DFT results

r2SCAN meta-GGA gives Ag5Au2Ge in Pbam a reflectance (450 nm) of 68 %, a reflectance (550 nm) of 74 %, a reflectance (633 nm) of 75 % and a reflectance (650 nm) of 76 %.

r2SCAN meta-GGA gives NiPd2Zn5 in I4/mmm a reflectance (450 nm) of 52 %, a reflectance (550 nm) of 56 %, a reflectance (633 nm) of 59 % and a reflectance (650 nm) of 62 %.

r2SCAN meta-GGA predicts that ScMgAuGa in F-43m has a reflectance (450 nm) of 57 %, a reflectance (550 nm) of 44 %, a reflectance (633 nm) of 50 % and a reflectance (650 nm) of 50 %.

r2SCAN meta-GGA gives BaCaSn2 in Cmcm a reflectance (450 nm) of 49 %, a reflectance (550 nm) of 48 %, a reflectance (633 nm) of 46 % and a reflectance (650 nm) of 46 %.

r2SCAN meta-GGA predicts that BaNiPtGe2 in I-4m2 has a reflectance (450 nm) of 40 %, a reflectance (550 nm) of 39 %, a reflectance (633 nm) of 54 % and a reflectance (650 nm) of 57 %.

r²SCAN+rVV10 gives Mg5BiSb2 in Immm a reflectance (450 nm) of 43 %, a reflectance (550 nm) of 43 %, a reflectance (633 nm) of 46 % and a reflectance (650 nm) of 46 %.

r2SCAN meta-GGA gives Sc6CoAs2 in P-62m a reflectance (450 nm) of 37 %, a reflectance (550 nm) of 44 %, a reflectance (633 nm) of 47 % and a reflectance (650 nm) of 48 %.

r2SCAN meta-GGA predicts that Nb2InC MAX phase has a reflectance (450 nm) of 53 %, a reflectance (550 nm) of 47 %, a reflectance (633 nm) of 46 % and a reflectance (650 nm) of 46 %.